Calculated properties

Calculations on Fe3PdPt3Ni5 in Pmmm, #47 with GGA-PBEsol yield an a-axis lattice constant of 3.688 angstrom, a b-axis length of 3.702 angstrom and a lattice constant c of 10.83 angstrom. Calculations on In3BAs4 in Pm, #6 with GGA-PBE yield an a-axis lattice constant of 6.801 angstrom, a b-axis length of 4.099 angstrom, a lattice constant c of 7.209 angstrom and a conventional unit cell angle β of 90.12 deg. With GGA-PBEsol, we obtain for Co2IrNiSi4 in Pm, #6 an a-axis lattice constant of 5.321 angstrom, a b-axis length of 3.070 angstrom, a lattice constant c of 5.951 angstrom, a mass per unit volume of 8.220 g cm⁻³, a mean nearest-neighbour (NN) spacing of 2.282 angstrom and an average distance from Ir to its 10 nearest neighbors of 2.565 angstrom. Calculations on a Pt substitutional on Rh in Ru4Rh in P6_3/mmc, #194 (25% Pt substitution) with GGA-PBE yield an a-axis lattice constant of 2.726 angstrom, a lattice constant c of 21.60 angstrom, an average nearest-neighbor distance at the 12-coordinate dopant site of 2.757 angstrom and a change in average atomic volume of 0.592 %. Calculations on In substituting for Sn (site 1 of 2) in Ag3Cu3Sn2 in Pmm2 (12.5% In) with GGA-PBEsol yield an a-axis lattice constant of 4.476 angstrom, a b-axis length of 5.785 angstrom, a lattice constant c of 4.975 angstrom, an average nearest-neighbor distance at the 12-coordinate dopant site of 2.876 angstrom and a change in average atomic volume of -0.214 %. Calculations on VCrAs2 in Pmc21 with GGA-PBEsol yield an a-axis lattice constant of 3.245 angstrom, a b-axis length of 6.151 angstrom, a lattice constant c of 5.667 angstrom, a mass per unit volume of 7.422 g cm⁻³, a mean nearest-neighbour (NN) spacing of 2.386 angstrom and a shortest interatomic distance of 2.367 angstrom. Calculations on anatase titanium(IV) oxide with GGA-PBEsol yield an a-axis lattice constant of 3.765 angstrom, a lattice constant c of 9.549 angstrom, a mass per unit volume of 3.918 g cm⁻³, a mean nearest-neighbour (NN) spacing of 1.926 angstrom and a shortest interatomic distance of 1.926 angstrom. Experiment gives it a = 3.785, c = 9.514 Å (anatase) and a density of 3.9 g/cm³ (anatase). Calculations on ordered Ta0.6Nb0.4C in C2/m, #12 with r²SCAN yield an a-axis lattice constant of 9.998 angstrom, a b-axis length of 4.475 angstrom and a lattice constant c of 7.068 angstrom.